DFT results

Calculations on the ligand transfer F* + NbCl5 → Cl* + NbFCl4, which hands Cl to the added Zr atom (originally bonded to 6 F) on β-phase ZrF$_{4}$(100) with a single added ZrF$_{4}$ unit (1.54 nm² slab cell) with r2SCAN+rVV10 yield an interatomic Cl-Zr distance in the activated complex (bond made by the reaction) of 2.41 Å, an interatomic Nb-F distance in the activated complex (bond made by the reaction) of 2.02 Å, a niobium-chlorine distance in the transition-state geometry, for the bond that breaks of 3.52 Å, a fluorine-zirconium distance in the transition-state geometry, for the bond that breaks of 2.18 Å and a minimum possible magnitude of the TS imaginary frequency of 36 cm^-1. With r2SCAN+rVV10, we obtain for the ligand transfer F* + SiCl4 → Cl* + SiFCl3, which hands Cl to a top Zr atom (originally bonded to 5 F and 3 O; already with 1 Cl in place of as many F) on fluorinated ($\bar{1}$11) surface of monoclinic ZrO$_{2}$ with 18.0 F atoms per nm² (1.33 nm² slab cell) (remark: the starting surface has a lower form; the surface is metastable, as it has a lower form) an interatomic Cl-Zr distance in the activated complex (bond made by the reaction) of 2.76 Å, an interatomic Si-F distance in the activated complex (bond made by the reaction) of 1.86 Å, a silicon-chlorine distance in the transition-state geometry, for the bond that breaks of 2.23 Å, a fluorine-zirconium distance in the transition-state geometry, for the bond that breaks of 2.07 Å and a minimum possible magnitude of the TS imaginary frequency of 29 cm^-1.